{"compound": "GaAlAs2", "space_group": "P1", "system": "Zn substituting for Ga (site 2 of 2), 1 in 8", "method": "DFT-r2SCAN", "a [Å]": 4.014, "lattice parameter b [Å]": 6.927, "c [Å]": 6.947, "average distance from the dopant site to its 4 nearest neighbors [Å]": 2.445, "ΔV_atom/V_atom [%]": -0.143}
{"compound": "Fe5Ni2", "space_group": "C2/m", "method": "DFT-PBEsol", "a [Å]": 8.236, "lattice parameter b [Å]": 2.433, "c [Å]": 7.692, "D_calc [g cm⁻³]": 8.622, "average nearest-neighbor distance [Å]": 2.427, "conventional unit cell angle β [deg]": 97.58}
{"compound": "InGaAsSb", "space_group": "Pmm2", "system": "under -1.5% of biaxial strain in the (001) plane ({001} on the underlying tetragonal axes)", "method": "DFT-PBEsol", "a [Å]": 4.226, "lattice parameter b [Å]": 4.260, "c [Å]": 6.217}
{"compound": "Pb2TeS", "space_group": "R-3m", "system": "under -1.5% of biaxial strain in the (0001) plane ({111} on the underlying cubic axes)", "method": "DFT-PBE", "a [Å]": 4.371, "c [Å]": 22.15}
{"compound": "Ga2AlN2P", "space_group": "P3m1", "method": "DFT-PBE", "a [Å]": 3.398, "c [Å]": 16.91}
{"compound": "α-cristobalite silicon dioxide", "space_group": "P4_12_12", "method": "DFT (LDA)", "a [Å]": 4.958, "c [Å]": 6.882, "measured": "a = 4.973, c = 6.95 Å (low-cristobalite, X-ray diffraction)"}
{"compound": "CdHg2Te3", "space_group": "C2", "system": "Cl dopant on a Te site (2-fold site), 16.7% Cl", "method": "DFT-PBE", "a [Å]": 7.849, "lattice parameter b [Å]": 4.923, "c [Å]": 10.45, "average distance from the dopant site to its 2 nearest neighbors [Å]": 2.695, "ΔV_atom/V_atom [%]": -1.735}
{"compound": "MgZnO2", "space_group": "P3m1", "system": "N dopant on an O site (next to 3 Mg and 1 Zn), 1 in 16", "method": "DFT-PBE", "a [Å]": 3.296, "c [Å]": 10.51, "average distance from the dopant site to its 4 nearest neighbors [Å]": 2.014, "ΔV_atom/V_atom [%]": 0.661}
{"compound": "ScInSi2O7", "space_group": "C2", "method": "DFT-PBE", "a [Å]": 6.649, "lattice parameter b [Å]": 8.673, "c [Å]": 4.751, "D_calc [g cm⁻³]": 4.078, "average nearest-neighbor distance [Å]": 1.729, "conventional unit cell angle β [deg]": 102.9}
{"compound": "wurtzite AlN", "space_group": "P63mc", "system": "O substituting for N, 1 in 18", "method": "DFT-PBE", "a [Å]": 3.142, "c [Å]": 5.058, "average distance from the dopant site to its 4 nearest neighbors [Å]": 1.966, "ΔV_atom/V_atom [%]": 1.004}
{"compound": "SnSi4C5", "space_group": "R3m", "method": "DFT-PBEsol", "a [Å]": 3.177, "c [Å]": 39.23, "D_calc [g cm⁻³]": 4.229, "average nearest-neighbor distance [Å]": 1.905, "average distance from Sn to its 4 nearest neighbors [Å]": 2.085}
{"compound": "Ba3P4", "space_group": "Cc", "system": "La dopant on a Ba site (site 2 of 2), 1 in 12", "method": "DFT-r2SCAN", "a [Å]": 6.106, "lattice parameter b [Å]": 18.20, "c [Å]": 8.099, "average distance from the dopant site to its 8 nearest neighbors [Å]": 3.169, "ΔV_atom/V_atom [%]": -2.002}